First-principles data

gaseous ZnMe(OEt), name: ethoxo(methyl)zinc by binary-encounter-Bethe (BEB) theory on Hartree-Fock orbitals with an ωB97M-V threshold (remark: not checked against measurements) → peak total electron-impact ionisation cross-section 13.0 Å², electron impact energy at maximum σ_ion 81 eV
gaseous AsH, name: arsenic monohydride by binary-encounter-Bethe (BEB) theory on Hartree-Fock orbitals with an ωB97M-V threshold (remark: not checked against measurements) → peak total electron-impact ionisation cross-section 4.82 Å², electron impact energy at maximum σ_ion 52 eV
gaseous NbO(NH2), name: amidooxoniobium by binary-encounter-Bethe (BEB) theory on Hartree-Fock orbitals with an ωB97M-V threshold (remark: not checked against measurements; Hartree-Fock's electronic state may differ from DFT's) → peak total electron-impact ionisation cross-section 8.81 Å², electron impact energy at maximum σ_ion 76 eV
gaseous ZnBrI, name: bromoiodozinc by binary-encounter-Bethe (BEB) theory on Hartree-Fock orbitals with an ωB97M-V threshold (remark: not checked against measurements) → peak total electron-impact ionisation cross-section 11.7 Å², electron impact energy at maximum σ_ion 60 eV
gaseous Ir(NH2), name: amidoiridium by binary-encounter-Bethe (BEB) theory on Hartree-Fock orbitals with an ωB97M-V threshold (remark: not checked against measurements; its ionization threshold is unsure; Hartree-Fock's electronic state may differ from DFT's) → peak total electron-impact ionisation cross-section 9.20 Å², electron impact energy at maximum σ_ion 71 eV
gaseous Cu(PF3), name: (trifluorophosphine)copper by binary-encounter-Bethe (BEB) theory on Hartree-Fock orbitals with an ωB97M-V threshold (remark: not checked against measurements; Hartree-Fock's electronic state may differ from DFT's) → peak total electron-impact ionisation cross-section 8.25 Å², electron impact energy at maximum σ_ion 108 eV
gaseous PdO2, name: palladium dioxide by binary-encounter-Bethe (BEB) theory on Hartree-Fock orbitals with an ωB97M-V threshold (remark: not checked against measurements; its ionization threshold is unsure; Hartree-Fock's electronic state may differ from DFT's; a ground state's spin is unsure; spin-contaminated) → peak total electron-impact ionisation cross-section 6.88 Å², electron impact energy at maximum σ_ion 100 eV
gaseous SiMe2(NH2)2, name: diaminodimethylsilane by binary-encounter-Bethe (BEB) theory on Hartree-Fock orbitals with an ωB97M-V threshold (remark: not checked against measurements) → peak total electron-impact ionisation cross-section 14.0 Å², electron impact energy at maximum σ_ion 74 eV
gaseous InF3(NCMe), name: (acetonitrile)trifluoroindium by binary-encounter-Bethe (BEB) theory on Hartree-Fock orbitals with an ωB97M-V threshold (remark: not checked against measurements; its ionization threshold is unsure) → peak total electron-impact ionisation cross-section 11.8 Å², electron impact energy at maximum σ_ion 107 eV
gaseous AsCl2(NCO), name: dichloro(isocyanato)arsine by binary-encounter-Bethe (BEB) theory on Hartree-Fock orbitals with an ωB97M-V threshold (remark: not checked against measurements) → peak total electron-impact ionisation cross-section 12.8 Å², electron impact energy at maximum σ_ion 78 eV
gaseous pyrazole by binary-encounter-Bethe (BEB) theory on Hartree-Fock orbitals with an ωB97M-V threshold → peak total electron-impact ionisation cross-section 9.79 Å²
gaseous Zn(allyl)2, name: bis(allyl)zinc by binary-encounter-Bethe (BEB) theory on Hartree-Fock orbitals with an ωB97M-V threshold (remark: not checked against measurements) → peak total electron-impact ionisation cross-section 17.8 Å², electron impact energy at maximum σ_ion 74 eV
gaseous InCl2I, name: dichloroiodoindium by binary-encounter-Bethe (BEB) theory on Hartree-Fock orbitals with an ωB97M-V threshold (remark: not checked against measurements) → peak total electron-impact ionisation cross-section 14.3 Å², electron impact energy at maximum σ_ion 67 eV
gaseous Sn(NEtMe), name: (ethylmethylamido)tin by binary-encounter-Bethe (BEB) theory on Hartree-Fock orbitals with an ωB97M-V threshold (remark: not checked against measurements) → peak total electron-impact ionisation cross-section 15.1 Å², electron impact energy at maximum σ_ion 64 eV
gaseous VO(OiPr), name: isopropoxooxovanadium by binary-encounter-Bethe (BEB) theory on Hartree-Fock orbitals with an ωB97M-V threshold (remark: not checked against measurements; its ionization threshold is unsure; Hartree-Fock's electronic state may differ from DFT's) → peak total electron-impact ionisation cross-section 14.4 Å², electron impact energy at maximum σ_ion 84 eV
gaseous BiCl, name: bismuth monochloride by binary-encounter-Bethe (BEB) theory on Hartree-Fock orbitals with an ωB97M-V threshold (remark: not checked against measurements) → peak total electron-impact ionisation cross-section 8.52 Å², electron impact energy at maximum σ_ion 54 eV
gaseous CHBr2, name: dibromomethyl radical by binary-encounter-Bethe (BEB) theory on Hartree-Fock orbitals with an ωB97M-V threshold (remark: not checked against measurements) → peak total electron-impact ionisation cross-section 10.0 Å², electron impact energy at maximum σ_ion 65 eV
gaseous VOBr, name: bromooxovanadium by binary-encounter-Bethe (BEB) theory on Hartree-Fock orbitals with an ωB97M-V threshold (remark: not checked against measurements; Hartree-Fock's electronic state may differ from DFT's) → peak total electron-impact ionisation cross-section 8.61 Å², electron impact energy at maximum σ_ion 73 eV
gaseous Si(OEt)4, name: tetraethoxysilane (TEOS) by binary-encounter-Bethe (BEB) theory on Hartree-Fock orbitals with an ωB97M-V threshold (remark: not checked against measurements) → peak total electron-impact ionisation cross-section 29.2 Å², electron impact energy at maximum σ_ion 83 eV
gaseous SiCl4(NHMe2), name: tetrachloro(dimethylamine)silicon by binary-encounter-Bethe (BEB) theory on Hartree-Fock orbitals with an ωB97M-V threshold (remark: not checked against measurements) → peak total electron-impact ionisation cross-section 22.5 Å², electron impact energy at maximum σ_ion 72 eV
gaseous SiH3(SH), name: (sulfanyl)silane by binary-encounter-Bethe (BEB) theory on Hartree-Fock orbitals with an ωB97M-V threshold (remark: not checked against measurements) → peak total electron-impact ionisation cross-section 8.30 Å², electron impact energy at maximum σ_ion 62 eV
gaseous Hf(MeCp)(NMe2)3, name: tris(dimethylamido)(methylcyclopentadienyl)hafnium by binary-encounter-Bethe (BEB) theory on Hartree-Fock orbitals with an ωB97M-V threshold (remark: not checked against measurements; Hartree-Fock's electronic state may differ from DFT's) → peak total electron-impact ionisation cross-section 40.8 Å², electron impact energy at maximum σ_ion 75 eV
gaseous GeH3(NHMe), name: (methylamino)germane by binary-encounter-Bethe (BEB) theory on Hartree-Fock orbitals with an ωB97M-V threshold (remark: not checked against measurements) → peak total electron-impact ionisation cross-section 9.72 Å², electron impact energy at maximum σ_ion 70 eV
gaseous MoH2Cl4, name: tetrachlorodihydridomolybdenum by binary-encounter-Bethe (BEB) theory on Hartree-Fock orbitals with an ωB97M-V threshold (remark: not checked against measurements; Hartree-Fock's electronic state may differ from DFT's) → peak total electron-impact ionisation cross-section 16.8 Å², electron impact energy at maximum σ_ion 73 eV